The (100) surface of rutile VO2 (P42/mnm) (4.6 Å film) was studied in PBE, where its density of states within about 0.2 eV of the Fermi level equals 0.414 states/eV per atom, its spin polarisation near the Fermi level equals 99.55 % and its largest spin moment on one atom equals 1.039 μB.
The (010) facet of ordered W₀.₈Mo₀.₂ (Fmmm, orthorhombic) (9.0 Å thick film) was studied in r²SCAN (remark: doubtful), where its density of states within about 0.2 eV of the Fermi level equals 0.748 states/eV per atom.
Ni₃TeP₃Cl₃ (R3, rhombohedral) was studied in LDA, where its density of states within about 0.2 eV of the Fermi level equals 0.640 states/eV per atom.
The (11-20) surface of W2GeSi (P-6m2) (4.7 Å film) was studied in r²SCAN (remark: doubtful), where its density of states within about 0.2 eV of the Fermi level equals 0.203 states/eV per atom.
Within PW91, the (112̄0) facet of AlAg (R3̄m, rhombohedral) (5.9 Å thick film) is found to have a density of states within about 0.2 eV of the Fermi level of 0.316 states/eV per atom.
Within LDA, the (110) facet of ZnCoFeCr (F4̄3m, cubic) (4.1 Å thick film) is found to have a density of states within about 0.2 eV of the Fermi level of 1.289 states/eV per atom, a spin polarisation near the Fermi level of 14.76 % and a largest spin moment on one atom of 2.742 μB.
The (0001) surface of WMo2 (P-3m1) (5.4 Å film) was studied in r²SCAN, where its density of states within about 0.2 eV of the Fermi level equals 1.022 states/eV per atom.
Within PBEsol, the (11-20) surface of Cs2GeCS (P-6m2) (3.6 Å film) (remark: doubtful: the cells may differ in a second way, such as a distortion that only some of them made, so their differences needn't come from the stated change) is found to have a density of states within about 0.2 eV of the Fermi level of 1.398 states/eV per atom.
SnCuO2 (P4mm) was studied in PBE+U+D3, where its density of states within about 0.2 eV of the Fermi level equals 0.388 states/eV per atom and its mean Fermi velocity equals 3.550 10⁵ m/s.
Within r²SCAN, the (010) surface of AuCu3Sn4 (C2/m) (4.2 Å film) (remark: doubtful) is found to have a density of states within about 0.2 eV of the Fermi level of 0.349 states/eV per atom.
The (100) facet of Nb₂Ta₂TiN₅ (C2/m, monoclinic) (3.5 Å thick film) was studied in PBEsol, where its density of states within about 0.2 eV of the Fermi level equals 0.381 states/eV per atom.
NiTiSi₄ (R3̄m, rhombohedral) was studied in PBEsol, where its density of states within about 0.2 eV of the Fermi level equals 0.343 states/eV per atom.
The (010) facet of froodite (PdBi₂) (8.5 Å thick film) was studied in PBEsol, where its density of states within about 0.2 eV of the Fermi level equals 0.509 states/eV per atom.
The (101̄0) facet of CuCo (P3̄m1, trigonal) (4.3 Å thick film) was studied in PBEsol, where its density of states within about 0.2 eV of the Fermi level equals 0.890 states/eV per atom, its spin polarisation near the Fermi level equals -63.24 % and its largest spin moment on one atom equals 1.721 μB.
The (11-20) surface of AuNiPdSn (P3m1) (6.0 Å film) was studied in WC (remark: doubtful), where its density of states within about 0.2 eV of the Fermi level equals 0.733 states/eV per atom.
Within vdW-DF2, the (110) facet of pyrite iridium dioxide (6.9 Å thick film) is found to have a density of states within about 0.2 eV of the Fermi level of 0.627 states/eV per atom.
The (010) facet of Al₂Ti (Cmmm, orthorhombic) (6.1 Å thick film) was studied in LDA (VWN), where its density of states within about 0.2 eV of the Fermi level equals 0.449 states/eV per atom.
The (100) facet of TiYSi (P4/nmm, tetragonal) (8.1 Å thick film) was studied in PBE, where its density of states within about 0.2 eV of the Fermi level equals 0.961 states/eV per atom, its spin polarisation near the Fermi level equals -8.03 % and its largest spin moment on one atom equals 0.550 μB.
A (100) film of TaTiSi2 (about 10 Å thick (on the ordered crystal's own axes), with Zr for the outermost Ti) was studied in PBE+rVV10L, where its density of states within about 0.2 eV of the Fermi level equals 0.570 states/eV per atom.
A (001) film of MoFeSi₂ (~9 Å thick, indexed on the ordered crystal's axes) was studied in r²SCAN, where its density of states within about 0.2 eV of the Fermi level equals 0.507 states/eV per atom, its spin polarisation near the Fermi level equals -34.41 % and its largest spin moment on one atom equals 2.270 μB.
The (110) facet of L10 GaMn (P4/mmm, tetragonal) (7.5 Å thick film) was studied in LDA, where its density of states within about 0.2 eV of the Fermi level equals 0.654 states/eV per atom, its spin polarisation near the Fermi level equals 9.27 % and its largest spin moment on one atom equals 2.514 μB.
Within PBE, the (001) surface of ε-Ti2N (P42/mnm) (6.1 Å film) is found to have a density of states within about 0.2 eV of the Fermi level of 1.073 states/eV per atom.
FeNiB2 (Amm2) was studied in PBEsol, where its density of states within about 0.2 eV of the Fermi level equals 0.455 states/eV per atom, its mean Fermi velocity equals 3.009 10⁵ m/s, its spin polarisation near the Fermi level equals 6.23 % and its largest spin moment on one atom equals 0.897 μB.
Within RPBE, the (112̄0) facet of GeSiCSn (P3m1, trigonal) (5.6 Å thick film) is found to have a density of states within about 0.2 eV of the Fermi level of 0.288 states/eV per atom.